Computed values

## interstitial O near the interface of monoclinic HfO2(001) on amorphous SiO2, 5.2 Å into the amorphous SiO2 from interface 2, bonded to 1 O + 2 Si at charge +1, bonded to 2 Si at charge -2
TASK results
remark: one site in one model; one charge is only metastable; the same calculation in HSE06 missed its lab check
trap level E_t(+1/0) above E_V of monoclinic HfO2: -0.87 eV

## beta-gallia, Hf–Li defect pair (Hf_Ga–Li_Ga), charge -1, on the Ga site with 6 O at 1.94 to 2.07 Å, atom: O with 1 Ga at 1.81 Å, 1 Hf at 1.94 Å and 1 Li at 2.13 Å, 1.9 Å from the defect
r²SCAN results
ground-state partial charge on oxygen from Bader analysis: -1.28 e
Δq_Bader(O) relative to the pristine bulk: 0.02 e

## zircon-type ZrSiO4, vacancy–vacancy defect pair (V_O–V_O), charge +1, spin 1/2, about C2v symmetry, nucleus: Zr with 7 O at 2.05 to 2.25 Å, 3.7 Å from the atom with the most spin, mean of 2 alike
HSE results
remark: hardly checked against measurements for such a metal; much of the isotropic part may be the PAW potential's error; the isotropic part is numerically unsure by about 3 MHz; the orbital term is left out, and may be large; the isotropic part lacks core polarization
zirconium-91 principal hyperfine coupling (smallest in magnitude): -7.14 MHz
intermediate-magnitude principal value of the ⁹¹Zr hyperfine tensor: -11.3 MHz
⁹¹Zr principal hyperfine coupling constant of largest magnitude: -25.3 MHz

## gas-phase addition Mo((CH3)3CN)2Cl2 + NH3 → Mo((CH3)3CNH)((CH3)3CN)(NH2)Cl2
transition-state theory with Eckart tunneling on ωB97M-V//ωB97X-D3(BJ) results
remark: not checked against measurements; may be far slower at low pressure
log₁₀ of the rate coefficient in cm³ molecule⁻¹ s⁻¹ at 100 °C in the high-pressure limit: -25.3
log₁₀ of the rate coefficient in cm³ molecule⁻¹ s⁻¹ at 200 °C in the high-pressure limit: -23.1
log₁₀ of the rate coefficient in cm³ molecule⁻¹ s⁻¹ at 300 °C in the high-pressure limit: -21.5
log₁₀ of the rate coefficient in cm³ molecule⁻¹ s⁻¹ at 400 °C in the high-pressure limit: -20.4

## amorphous In-Ga oxide (In:Ga = 1:2), Ga atom (bonded to 4 O; 2.37 Å from the defect) at interstitial H (charge -1; as a hydroxyl; nearest metals Ga at 2.4 Å, Ga at 2.5 Å, Ga at 2.5 Å, In at 2.9 Å and Ga at 3.2 Å)
r²SCAN results
remark: such values missed their lab check; a learned potential made the glass; metals trap two of the electrons, and in HSE06 such forms are almost never as stable as charge +1
⁷¹Ga QCC (C_Q): 21.2 MHz
electric-field-gradient (EFG) asymmetry η: 0.52

## Ba,Mo-codoped polar orthorhombic HfO2 (Pca2₁) with 3.12% Ba and 3.12% Mo on the cation sites, mechanically free, single SQS configuration Hf30BaMoO64, uniform polarization flip, spacer layers turn polar and polar layers turn into spacers
HSE06 on r²SCAN+rVV10 geometries results
calculated VBM–CBM gap (at the transition state): 3.83 eV

## SiH3SiH2SiH2 adsorbate on a C54-type TiSi2(111) slab with Si termination and 3.7 preadsorbed N(CH3)2 per nm², in-plane cell area 1.36 nm²
rev-vdW-DF2 results
remark: the layer rearranges into a higher form than its reference, and a lower one may exist; an adsorbed state may be short-lived
net atoms-in-molecules (AIM) charge of the adsorbate: -0.38 e
adsorption-induced work function change: 0.60 eV
wavenumber of the stiffest harmonic adsorbate mode: 2142 cm-1

## one vanadium atom on free-standing monolayer 1H-MoSe2 with a vacancy of one molybdenum and all its six selenium neighbours
r²SCAN+rVV10 results
remark: this method missed its lab check; includes a lasting relaxation of the sheet; the empty opening is metastable
E_b at the lowest-energy site, relative to the free atom (positive = bound): 6.79 eV
ΔE at the most stable site vs. bulk V: -1.88 eV
energy of the most strongly bound site measured from the adatom state on the pristine sheet: -4.81 eV

## MoC (P-6m2), Cd migration by the vacancy mechanism, on C's site, paired with a vacancy of C
PBEsol on r²SCAN geometries results
remark: not checked against measurements; an upper bound; activation energies built on it missed their lab check
migration barrier within the (001) plane: 2.47 eV
upper limit on the migration energy for diffusion in all three dimensions: 4.43 eV
E_saddle,max (solute hops) − E_min (solute–vacancy pair): 1.58 eV

## Ru(0001) with no preadsorbed species, band of the C-C stretch of CH3 bonded to C (2 modes per cell) at the reacting site before the step ZnEt* → Zn* + Et* (earlier: ZnEt2 dissociates at its bond to Et), in-plane cell area of 1.0 nm²
rev-vdW-DF2 results
remark: such values missed their lab check in r2SCAN+rVV10
harmonic vibrational frequency (intensity-weighted average): 973 cm-1

## molybdenum vacancy on the molybdenum/silicon-terminated (103) face of MoSi2 in the C11b structure, ideal, unreconstructed surface
GGA-PBEsol results
remark: the same calculation in r2SCAN missed its lab check on pure metals' adatoms; uses lower magnetic states in which it wasn't relaxed; this ideal face wouldn't be stable in equilibrium
migration energy E_m for motion along [010]: 2.57 eV
E_m along [010] (from the lowest metastable state on the path): 1.83 eV

## corundum (aluminium oxide), Si-for-Al substitution, total magnetic moment 1 μB for q = -2 and 0 μB for q = -3
DD-r²SCAN results
remark: one vibration describes it poorly; such values missed their lab check
Huang–Rhys factor on the q = -2 potential energy surface, starting from the q = -3 structure: 58
effective phonon energy ħΩ in charge state -2, along the -2/-3 configuration coordinate: 43 meV
Huang–Rhys factor on the q = -3 potential energy surface, starting from the q = -2 structure: 44
effective phonon energy ħΩ in charge state -3, along the -2/-3 configuration coordinate: 39 meV
full width at half maximum of the emission band at 0 K for hole capture at charge -3: 0.59 eV